Computed values

Crystal  Space group  Method  DOS at the Fermi level (SOC included) [per eV per atom]
Ca<sub>2</sub>Ge<sub>3</sub>Pt<sub>4</sub>Sn  P-4m2  r2SCAN  0.42